First-principles data

At the r2SCAN-D4//ωB97X-D3(BJ) level, the gas-phase dissociative ionization e⁻ + AlMe2(OCH2CF3) → AlMe2 + OCH2CF3⁺ (rearranged) + 2 e⁻ (remark: not checked against measurements) shows a thermochemical threshold energy at 0 K of 12.87 eV.